Calculated properties

atomic O adsorbed on Ru(10-15) precovered with 1.2 chd per nm² (1.69 nm² cell, chd: 1,3-cyclohexadiene) was studied in r²SCAN+rVV10//rev-vdW-DF2 (remark: the same calculation in rev-vdW-DF2 missed its lab check on clean surfaces), where its E_f (vs. H2O(g), H2(g)) equals -0.88 eV.

the aqueous conversion of [Ni(CH2N5)2(OH)(H2O)3]⁻ (octahedral, triplet, ligand bound by 2 ring N) to [Ni(CH2N5)2(OH)(H2O)2]⁻ (square pyramidal, triplet, ligand bound by 2 ring N) (balanced by liquid water; ligand, in any protonation state: 5-aminotetrazolate) was studied in r²SCAN-D4/SMD//B3LYP-D4 with no outer waters (remark: not checked against measurements; a species may have a lower form), where its change in standard Gibbs free energy at 25 °C equals 2.1 kJ/mol.

Within harmonic transition-state theory on optB88-vdW//rev-vdW-DF2, the reaction Ni(tmeda)Cl2* + Al(C2H5)3* → Ni(tmeda)Cl* + Al(C2H5)3Cl* on Al-terminated Ni2Al3(10-11) (tmeda: tetramethylethylenediamine) (remark: the same calculation in rev-vdW-DF2 missed its lab check on barriers; only an estimate, as no saddle converged; a reactant or product has no intact minimum) is found to have a lg(k_rev/s⁻¹) at 300 °C, site-normalised, unit coverages of 4.3.

Within RPBE on r²SCAN geometries, cadmium diffusing by the vacancy mechanism in RuAl (ruthenium monoaluminide) (Pm-3m) (substitutional on the Al site, paired with V_Al) (remark: not checked against measurements; a structure wasn't relaxed in its final electronic state; the vacancy wasn't relaxed in its final electronic state; in the lowest pair an atom of Ru has filled the Al vacancy and left its own site empty) is found to have a solute–vacancy binding enthalpy at 0 K (positive when the pair is bound) of 0.56 eV.

a bilayer of GaSe-type GaInSe2 (Se-Ga-In-Se from the bottom) on GaSe-type GaInSe2 (Se-In-Ga-Se from the bottom) midway between AbbA BaaB and AbbA CbbC stacking (stacking notation starts at the bottom, capitals mark anions) was studied in HSE06-D3(BJ) on r²SCAN+rVV10 geometries (remark: not checked against measurements; sensitive to the layer spacing, which this method didn't relax), where its E_rel vs. AbbA BaaB stacking equals 19.66 meV per unit cell.

Within LAK on r²SCAN geometries, a Zn atom (neighbours O at 1.91, 1.96, 1.98 and 1.99 Å; nearest metal Zn at 2.71 Å; 2.54 Å from the defect) at interstitial H (charge +1; as a hydroxyl; nearest metals Zn at 2.5 Å, Zn at 2.5 Å, Zn at 2.6 Å, Ga at 3.1 Å and In at 3.6 Å) in non-crystalline In–Ga–Zn oxide with [In]:[Ga]:[Zn] = 1:3:6 (remark: such values missed their lab check; a learned potential made the glass; includes a lasting rearrangement of the glass) is found to have a ⁶⁷Zn quadrupolar coupling constant C_Q of 32.6 MHz and an asymmetry ηQ of the quadrupole coupling tensor of 0.27.

Within RPBE//rev-vdW-DF2, the reaction CoH(tmeda)Cl* → Co(tmeda)Cl* + H* on Co(0001) (tmeda: tetramethylethylenediamine) (remark: this method puts whole depositions too far uphill; a pose with a barely broken bond is lower) is found to have a reaction energy with each species adsorbed separately of 0.18 eV.

Within rev-vdW-DF2, the band of the Ti-N stretch of N bonded to two C and Ti (one mode per cell) at the reacting site after the step Ti(NMe2)4 → Ti(NMe2)3* + NMe2* on clean Ir(111) (lateral cell size 1.0 nm²) (remark: not checked against measurements; the product may have lower forms) is found to have an absolute IR intensity A per cell (E-field perpendicular to the surface) of 11 km/mol.

Gold at the aluminum position (Au_Al) in w-aluminium nitride (charge +1, spin 3/2, about C3v symmetry, nucleus: Au with 4 N at 2.11 to 2.12 Å, part of the defect and with the most spin) was studied in HSE06 hybrid DFT (remark: transition-metal guests' couplings missed their lab check; the orbital term is left out, and may be large), where its A_iso(¹⁹⁷Au) equals -134 MHz and its b(¹⁹⁷Au) (A∥ = A_iso + 2b) equals -0.41 MHz.

Within r²SCAN on r²SCAN+rVV10 geometries, an N atom (in a molecule with no bond to the surface; bonded to 2 H and C; accepting an H bond from O) of intact adsorbed BuNH2 on α-cristobalite SiO2(101) with 2.4 OSiMe3 and 2.4 OH per nm² (coverage 0.61 per nm²) (remark: one of several forms of this termination) is found to have a ground-state q_Bader(N) of -1.21 e, a net Bader charge of the core-ionized nitrogen atom, core-hole charge included of -1.24 e and a ΔN_Bader of the adsorbate (core-hole state minus ground state, overestimates charge transfer) of 0.15.

the reaction of ZrHCl3 with H2 to form ZrH2Cl2 and HCl in the gas phase was studied in collision-limit rate theory on PW6B95-D3(BJ)//ωB97X-D3(BJ) (remark: the same calculation in ωB97M-V missed its lab check on rates; no saddle was found, and the real rate may be far lower), where its log10 k∞ at 100 °C (upper limit, k∞ in cm³ molecule⁻¹ s⁻¹) equals -36.3, its log10 k∞ at 200 °C (upper limit, k∞ in cm³ molecule⁻¹ s⁻¹) equals -30.3, its log10 k∞ at 300 °C (upper limit, k∞ in cm³ molecule⁻¹ s⁻¹) equals -26.3 and its log10 k∞ at 400 °C (upper limit, k∞ in cm³ molecule⁻¹ s⁻¹) equals -23.5.

Within DFT (PBEsol), TiO2 in the rutile structure with Ti partially replaced by In and W (2 and 1, respectively, in 16 formula units) (most favorable arrangement found, P1 symmetry, no external stress) (remark: not checked against measurements; the rutile cell can't hold a distortion that may lower it) is found to have a lowest non-acoustic phonon frequency at the gamma point (48-atom cell, LO-TO splitting omitted) of 61 cm⁻¹ and a highest optical phonon frequency at q = 0 (48-atom cell, no non-analytical correction) of 853 cm⁻¹.

Within binary-encounter-Bethe (BEB) theory on G0W0 levels//ωB97X-D3(BJ), gaseous WO(OMe) (name: methoxooxotungsten) (remark: not checked against measurements) is found to have a total electron impact ionisation cross-section at 70 eV of 11.9 Å², a total electron impact ionisation cross-section at 100 eV of 11.7 Å², a total electron impact ionisation cross-section at 200 eV of 9.60 Å², a total electron impact ionisation cross-section at 500 eV of 5.79 Å² and a total electron impact ionisation cross-section at 1000 eV of 3.55 Å².

Within LAK on r²SCAN geometries, an In atom (bonded to 5 O; 3.88 Å from the defect) at interstitial H (charge +1; as a hydroxyl; nearest metals Zn at 2.3 Å, In at 2.6 Å, Ga at 2.8 Å, Zn at 2.9 Å and Ga at 2.9 Å) in non-crystalline In–Ga–Zn oxide with [In]:[Ga]:[Zn] = 1:3:2 (remark: such values missed their lab check, which had only other elements; a learned potential made the glass; includes a lasting rearrangement of the glass; the sign means little, as η is near 1) is found to have a nuclear quadrupole interaction constant C_Q(¹¹⁵In) of -192 MHz.

A Zn atom (bonded to 4 O; 2.76 Å from the defect) at interstitial H (charge -1; as H on metal; nearest metals Ga at 1.6 Å, Zn at 2.2 Å, Zn at 2.8 Å, Ga at 2.9 Å and Ga at 3.0 Å) in gallium zinc oxide (amorphous, 5 Ga per 1 Zn) was studied in LAK on r²SCAN geometries (remark: such values missed their lab check; a learned potential made the glass; usually not the lowest form at this charge), where its ⁶⁷Zn quadrupolar coupling constant C_Q equals 21.6 MHz.

antimony-doped, titanium-deficient rutile TiO2 (4 Sb_Ti and 1 Ti vacancy per 12-formula-unit supercell) (lowest arrangement found, stress-free, space group Pmm2, the ideal rutile cell's axes a ≤ b) was studied in DFT (PBEsol) (remark: the same calculation in r2SCAN+rVV10 missed its lab check; the rutile cell can't hold a distortion that may lower it; the cell is polar, so this may be a frozen ferroelectric's response; its symmetry isn't settled; undoped rutile TiO2 comes out much too soft), where its a-axis soft-mode frequency equals 2 cm⁻¹, its wavenumber of the soft transverse optical phonon polarised along b equals 2 cm⁻¹, its soft phonon frequency for polarization along c equals 86 cm⁻¹, its fraction of the a-axis ionic permittivity due to the soft mode equals 0.99, its fraction of the b-axis ionic permittivity due to the soft mode equals 0.99 and its ratio of the soft-mode dielectric strength to the ionic permittivity along c equals 0.69.

Within TASK on r²SCAN geometries, the F-43m GaP host with magnesium incorporated at 1.56% of the gallium lattice positions (3.9×10²⁰ cm⁻³) (neutral dopants in a periodic supercell, undoped r2SCAN lattice parameters, without SOC) (remark: not checked against measurements) is found to have an E_VBM − EF (pristine host, rigid bands, equal hole concentration) of 0.145 eV and a density of states at the Fermi energy for a rigid-band model of the pristine host with equal hole density of 4e+21 per eV per cm³.

Within r²SCAN+rVV10, a rearranged configuration of clean monoclinic ZrO2(001) after HF adsorption at 16.8 molecules/nm² (lateral cell area of 1.07 nm²) (remark: a rebuilt layer, which a real surface needn't reach; from a provisional projection) is found to have an average ICOHP between added F and its bonded Zr neighbors (2 in all, at least one more than 0.6 Å above it) of -3.26 eV and an avg. F-Zr ICOBI bond order (added F bonded to 2 Zr, ≥1 of them over 0.6 Å above it) of 0.36.

the ligand-exchange pathway from TaHBr4 + BH3 to TaH2Br3 + BH2Br in the gas phase was studied in collision-limit rate theory on ωB97M-V//ωB97X-D3(BJ) (remark: not checked against measurements; no saddle was found, and the real rate may be far lower), where its log10 k∞ at 100 °C (upper limit, k∞ in cm³ molecule⁻¹ s⁻¹) equals -15.4, its log10 k∞ at 200 °C (upper limit, k∞ in cm³ molecule⁻¹ s⁻¹) equals -13.9, its log10 k∞ at 300 °C (upper limit, k∞ in cm³ molecule⁻¹ s⁻¹) equals -12.8 and its log10 k∞ at 400 °C (upper limit, k∞ in cm³ molecule⁻¹ s⁻¹) equals -12.1.

the first intermediate in the aqueous cleavage of the Ge-O bond of Ge(OH)2F-OSiH3 (a cluster model of SiGe's oxide) by OH⁻ (3 further explicit waters, etchant at 1 mol/L, associative path; at this point: adduct) was studied in ωB97M-V/SMD//B3LYP-D4, where its Ge-O Wiberg bond order (bond to the leaving group) equals 0.67, its IAO atomic charge at the Ge centre equals 1.71 e and its net atomic charge of the leaving O from IAO population analysis equals -0.99 e.

Within LC-ωPBE-D3(BJ)/SMD//B3LYP-D4, the oxidative attack of HO2⁻ on the Si–Si bond of the Si(SiH3)F2–SiH3 cluster model of Si in water (stepwise oxidation mechanism, 6 additional explicit waters, etchant concentration 1 mol/L) (remark: this method missed its lab check) is found to have a Gibbs free energy of association of the separated reactants into the reactant complex at 25 °C of 13.9 kJ/mol, a Gibbs energy change from the separated reactants to the first intermediate (adduct) at 25 °C of 11.1 kJ/mol, a free energy of the hydrogen-transfer transition state TS2 with respect to the isolated reactants at 25 °C of 15.7 kJ/mol, a relative Gibbs energy of the adduct INT2 (25 °C, separated reactants as zero) of -32.2 kJ/mol, a ΔG of TS3 relative to separated reactants (Si–O formation, Si–Si and O–O scission, H transfer, 25 °C) of 15.9 kJ/mol and a Gibbs free energy of the product complex relative to the separated reactants at 25 °C of -583.7 kJ/mol.

Within PBE0-D3(BJ) on r²SCAN+rVV10 geometries, the reaction Si-C + HBr → Si-Br + H-C of one molecule with one Si-C bond in non-crystalline SiC hydrogenated to 42 at.% H (cell formula Si40C44H60) (a single bond of length 1.9 Å selected for low TS energy, target Si bound to 4 C, departing C bound to 4 Si at 84°, 104° and 136° from the bond) (remark: not checked against measurements; the glass is a bond-switching model; the molecule is no longer intact at the start) is found to have an energy of the unreacted molecule adjacent to the bond vs. the isolated molecule and guest-free glass of -0.18 eV.

Nitrogen at an interstitial site (N_i) in GaAl3P4 (P-43m) (ordered phase of the alloy) was studied in DD-RSH-CAM (remark: a lower state may be missing; this method missed its lab check on levels), where its emission FWHM at 300 K for hole capture in charge state -1 equals 0.47 eV.

Within RPBE on r²SCAN geometries, the recoil ejection of H from the surface of H-passivated Si(110) (initially one H per top-layer Si) with HF added at a coverage of 4.8 nm⁻² (H atom 0.05 Å below the topmost atom, with 1 H-Si bond to the surface, recoil along the outward surface normal, 1.25 nm² cell, 0 K) (remark: the same calculation in r2SCAN missed its lab check on differences between elements' cohesive energies) is found to have a frozen-geometry removal energy E_rem of neutral H of 3.69 eV.